{"compound": "InGaSe2Cl2", "space_group": "#4", "method": "HSE06 hybrid DFT", "computed smallest direct band-gap energy Eg,dir [eV]": 3.41, "mass density [g cm⁻³]": 3.68, "formation energy with respect to competing phases [meV/atom]": 11}